Simulation summary

When CuAu-I ordered InGaAs2 is calculated with r2SCAN meta-GGA, the formation energy is -0.4 eV/atom.
When Cr2SbTe (space group P-6m2) is calculated with DFT-LDA, the magnetic moment per atom is 1.6 μB/atom.
We ran r²SCAN+rVV10 on ThB12 (space group Fm-3m) (P = 2.5 GPa) and found that its average volume per atom is 8 A^3/atom.
When TaW3S7Se (space group P3m1) ((0001) plane strained biaxially by +3%) is calculated with PBE+D3(BJ), the lattice strain perpendicular to the (0001) planes is -0.861 %.